Simulation summary

| crystal | symmetry | functional | result |
|---|---|---|---|
| K2BaUSe4 | P2/m | r2SCAN+rVV10 | U atomic magnetic moment μ(U) 2.02 μB |
| CsSrMnS4 | P21/m | r2SCAN+rVV10 | Mn atomic magnetic moment μ(Mn) 1.85 μB |
| Cs2CuHgF6 | I4/mmm | DFT-r2SCAN | Cu atomic magnetic moment μ(Cu) 0.74 μB |
| FePt2Zn | I4/mmm | DFT-r2SCAN | Fe atomic magnetic moment μ(Fe) 3.44 μB; Pt atomic magnetic moment μ(Pt) 0.31 μB |
| FeIr5 | Amm2 | DFT-r2SCAN | Fe atomic magnetic moment μ(Fe) 3.17 μB |
| ScCo2CP | Cmcm | DFT-r2SCAN | Sc atomic magnetic moment μ(Sc) 0.04 μB; Co atomic magnetic moment μ(Co) 0.20 μB |
| Sc4CoCu3 | P4/mmm | DFT-r2SCAN | Co atomic magnetic moment μ(Co) 1.33 μB |
| V6FeAl | Amm2 | DFT-r2SCAN | Fe atomic magnetic moment μ(Fe) 1.94 μB |
| Co2NiAl | I-4m2 | DFT-r2SCAN | Ni atomic magnetic moment μ(Ni) 0.54 μB; Al atomic magnetic moment μ(Al) -0.04 μB |
| NiPd | C2/m | DFT-r2SCAN | Ni atomic magnetic moment μ(Ni) 0.97 μB; Pd atomic magnetic moment μ(Pd) 0.26 μB |
| MgTiW(PO4)3 | Cc | r2SCAN+U | Ti atomic magnetic moment μ(Ti) -0.70 μB; W atomic magnetic moment μ(W) 0.91 μB |
| BaSrZn | I4mm | DFT-r2SCAN | Sr atomic magnetic moment μ(Sr) 0.03 μB; Zn atomic magnetic moment μ(Zn) 0.04 μB |
| Rb2PuS3 | C2/m | r2SCAN+rVV10 | Pu atomic magnetic moment μ(Pu) 4.07 μB |
| Sc3C2Sb | P63/mmc | DFT-r2SCAN | C atomic magnetic moment μ(C) 0.05 μB |
| CrMn2Zn | P4/mmm | DFT-r2SCAN | Cr atomic magnetic moment μ(Cr) -2.97 μB; Mn atomic magnetic moment μ(Mn) 3.72 μB; Zn atomic magnetic moment μ(Zn) -0.07 μB |
| Ni6Ir2Si | C2/m | DFT-r2SCAN | Ir atomic magnetic moment μ(Ir) 0.30 μB |